AlGa3AsSb3 in P3m1, trigonal by LDA -> density of electronic states g(E) within roughly 0.2 eV on either side of the Fermi level 0.043 states/eV per atom
AlCoAgTi in Pmmm, orthorhombic by LDA (VWN) -> density of electronic states g(E) within roughly 0.2 eV on either side of the Fermi level 0.910 states/eV per atom, average Fermi velocity 3.054 10⁵ m/s
molybdenum monocarbide in P4/nmm, tetragonal, at p = 10 GPa by RPBE -> density of electronic states g(E) within roughly 0.2 eV on either side of the Fermi level 0.508 states/eV per atom, average Fermi velocity 6.090 10⁵ m/s
ordered Hf0.5Ti0.5Ge in Cmmm, orthorhombic by LDA (VWN) -> density of electronic states g(E) within roughly 0.2 eV on either side of the Fermi level 0.483 states/eV per atom, average Fermi velocity 3.768 10⁵ m/s
CoNi2Si6 in Immm, -1.6% biaxial strain in the (001) plane by LDA -> density of electronic states g(E) within roughly 0.2 eV on either side of the Fermi level 0.139 states/eV per atom, strain energy 7.331 meV atom⁻¹, avg. in-plane stress (+ = tension) -5.848 GPa
MoVN2 in P4/mmm, at 2.5 GPa by r2SCAN -> density of electronic states g(E) within roughly 0.2 eV on either side of the Fermi level 0.739 states/eV per atom
AlZrN2 in R-3m, on the lattice of AlMoN2 by PBE -> density of electronic states g(E) within roughly 0.2 eV on either side of the Fermi level 0.235 states/eV per atom, average Fermi velocity 7.135 10⁵ m/s
Sn2NiAg5 in Pm, monoclinic, (100) biaxial strain, ε = +0.5% by PBE -> density of electronic states g(E) within roughly 0.2 eV on either side of the Fermi level 0.410 states/eV per atom
GaAuSeTe in P-3m1, trigonal by LDA -> density of electronic states g(E) within roughly 0.2 eV on either side of the Fermi level 0.624 states/eV per atom
In2GeS in R3m, rhombohedral by LDA -> density of electronic states g(E) within roughly 0.2 eV on either side of the Fermi level 0.212 states/eV per atom, average Fermi velocity 3.935 10⁵ m/s
In4ISe2S in Cm, monoclinic, at p = 2 GPa by rev-vdW-DF2 -> density of electronic states g(E) within roughly 0.2 eV on either side of the Fermi level 0.432 states/eV per atom
WVS3Se in P3m1, trigonal by TPSS -> density of electronic states g(E) within roughly 0.2 eV on either side of the Fermi level 0.211 states/eV per atom, spin polarization P close to the Fermi level -34.15 %, highest spin magnetic moment among all atomic sites 0.770 μ_B
gold in Fm-3m, cubic by PBE -> density of electronic states g(E) within roughly 0.2 eV on either side of the Fermi level 0.286 states/eV per atom, average Fermi velocity 13.59 10⁵ m/s, GH 23.46 GPa, VRH Young's modulus 66.68 GPa, second-order elastic constant C11 156.3 GPa, second-order elastic constant C12 134.2 GPa; vs observed: shear modulus 28 GPa (fcc, 293 K), Young's modulus 74.5 GPa (polycrystal, cast), C11 186 GPa (fcc), C12 157 GPa (single crystal, 298 K, adiabatic)
ZrCu in Pm-3m, cubic by r2SCAN -> density of electronic states g(E) within roughly 0.2 eV on either side of the Fermi level 0.551 states/eV per atom, average Fermi velocity 4.592 10⁵ m/s, spin polarization P close to the Fermi level -5.32 %, ΔE relative to Cm 24.31 meV atom⁻¹
NiRu3 in Pmmm, orthorhombic by LAK -> density of electronic states g(E) within roughly 0.2 eV on either side of the Fermi level 1.135 states/eV per atom, average Fermi velocity 4.016 10⁵ m/s
NiPd3Co2Fe2 in P2/m, monoclinic, (001) biaxial strain, ε = -0.8% by PBE -> density of electronic states g(E) within roughly 0.2 eV on either side of the Fermi level 0.893 states/eV per atom, spin polarization P close to the Fermi level -69.30 %, highest spin magnetic moment among all atomic sites 2.937 μ_B, strain energy 2.031 meV atom⁻¹, avg. in-plane stress (+ = tension) -3.099 GPa
V4CN3 in P3m1, trigonal, at p = 3 GPa by optB88-vdW -> density of electronic states g(E) within roughly 0.2 eV on either side of the Fermi level 0.727 states/eV per atom
B2 W0.5Mo0.5 by LDA -> density of electronic states g(E) within roughly 0.2 eV on either side of the Fermi level 0.533 states/eV per atom
Al3Rh in Pm-3m, cubic by PBEsol -> density of electronic states g(E) within roughly 0.2 eV on either side of the Fermi level 0.314 states/eV per atom, average Fermi velocity 6.170 10⁵ m/s, GH 50.24 GPa, VRH Young's modulus 135.2 GPa, second-order elastic constant C11 213.6 GPa, second-order elastic constant C12 112.1 GPa
PbPt6Sb in P4/mmm, tetragonal, uniaxially strained by +1.5% along [110], zero transverse strain by PBEsol -> density of electronic states g(E) within roughly 0.2 eV on either side of the Fermi level 0.598 states/eV per atom
Cu2MgSiO4 in P-3m1, trigonal by r2SCAN (remark: doubtful) -> density of electronic states g(E) within roughly 0.2 eV on either side of the Fermi level 0.349 states/eV per atom
yttrium monochloride, 2D sheet, in-plane εxx = εyy = +2.4% by PBEsol+SOC -> density of electronic states g(E) within roughly 0.2 eV on either side of the Fermi level 1.786 states/eV per atom
ZnPdMg2 in P4/mmm, tetragonal by LDA -> density of electronic states g(E) within roughly 0.2 eV on either side of the Fermi level 0.299 states/eV per atom
RhCu3 in Cmmm by PBE -> density of electronic states g(E) within roughly 0.2 eV on either side of the Fermi level 0.751 states/eV per atom, average Fermi velocity 3.769 10⁵ m/s